Computed values

RPBE ΔSCF on r2SCAN+rVV10 geometries run on (2×2)-O/Ru(0001) (0.25 ML, hcp hollow), N atom (in C6H14NSi; bonded to 2 C and Si) of reacted SiH3(NiPr2) (split into C6H14NSi (on O and Ru) and 3 × H (on Ru)), coverage 0.99 × 10¹⁴ cm⁻² (remark: its lab check passed, but had no case like this; other products may be lower) finished: core-level N 1s binding energy (from the Fermi level, calibrated to one measured line) = 397.68 eV
PBEsol ΔSCF on r2SCAN+rVV10 geometries run on silanol-terminated SiO2 (α-cristobalite, (101) face) with 4.9 single ≡Si–OH sites per nm², N atom (in C6H19HfN4; bonded to 2 C and Hf; one of 2 alike) of the adsorbed product of the step O-Hf(NEtMe)3* + N2H4 → O-Hf(NEtMe)2(NHNH2)* + HNEtMe (earlier: Hf(NEtMe)4 binds at O-H and loses NEtMe as HNEtMe), coverage 0.61 × 10¹⁴ cm⁻² (remark: its lab check passed, but had no case like this; the product may have lower forms) finished: core-level N 1s binding energy (from the vacuum level of the adsorbate-free surface, calibrated to one measured line) = 403.18 eV
PBEsol ΔSCF on r2SCAN+rVV10 geometries run on amorphous Si3N4 with NH2 and NH surface densities of 4.3 and 4.3 nm⁻², respectively, surface N atom (bonded to 2 H and Si, and to B of the adsorbate; 0.9 Å below the adsorbate-free surface's top heavy atom) beside intact adsorbed BF3, coverage 0.86 × 10¹⁴ cm⁻² (remark: its lab check passed, but had no case like this; one small patch, and a learned potential made the glass; the surface is metastable, as it has a lower form) finished: core-level N 1s binding energy (from the vacuum level of the adsorbate-free surface, calibrated to one measured line) = 404.02 eV, core-level N 1s binding-energy shift (relative to the substrate's own line) = 2.85 eV
PBEsol ΔSCF on r2SCAN+rVV10 geometries run on clean CoSi2(111) surface with Si–Co–Si trilayer termination, N atom (bonded to 3 H, and to Si of the surface) of intact adsorbed NH3, coverage 0.91 × 10¹⁴ cm⁻² (remark: its lab check passed, but had no case like this) finished: core-level N 1s binding energy (from the Fermi level, calibrated to one measured line) = 401.17 eV
PBEsol ΔSCF on r2SCAN+rVV10 geometries run on surface-fluorinated (-111)-oriented monoclinic HfO2 (fluorine areal density 18.3 nm⁻²), N atom (bonded to 2 C and Hf; one of 2 alike) of intact adsorbed Hf(NMe2)4, coverage 0.76 × 10¹⁴ cm⁻² (remark: its lab check passed, but had no case like this; the surface is metastable, as it has a lower form; a bond of the surface opens) finished: core-level N 1s binding energy (from the vacuum level of the adsorbate-free surface, calibrated to one measured line) = 404.84 eV
HSE06 ΔSCF on r2SCAN+rVV10 geometries run on bare α-Al2O3(0001), N atom (in C2H6N; bonded to 2 C, and to Al of the surface) of reacted Ta(NMe2)5 (split into C8H24N4Ta (on Al and O) and C2H6N (on Al)), coverage 0.73 per nm² (remark: its lab check passed, but had no case like this; other products may be lower) finished: core-level N 1s binding energy (from the vacuum level of the adsorbate-free surface, calibrated to one measured line) = 402.03 eV
PBEsol ΔSCF on r2SCAN+rVV10 geometries run on half-monolayer (2×1) phase of O in triply coordinated sites on Mo(110), N atom (in C8H24N4Ta; bonded to 2 C and Ta, and to Mo of the surface) of reacted Ta(NMe2)5 (split into C8H24N4Ta (on Mo and O) and C2H6N (on Mo)), coverage 0.89 × 10¹⁴ cm⁻² (remark: its lab check passed, but had no case like this; other products may be lower) finished: core-level N 1s binding energy (from the Fermi level, calibrated to one measured line) = 398.85 eV
RPBE ΔSCF on r2SCAN+rVV10 geometries run on bare (001) surface of C54-TiSi2, N atom (bonded to 2 C and Si, and to Ti of the surface) of intact adsorbed SiMe2(NMe2)2, coverage 0.64 × 10¹⁴ cm⁻² (remark: its lab check passed, but had no case like this; the thin slab distorts; the surface is metastable, as it has a lower form; the hole is probably overscreened in this small cell) finished: core-level N 1s binding energy (from the Fermi level, calibrated to one measured line) = 399.91 eV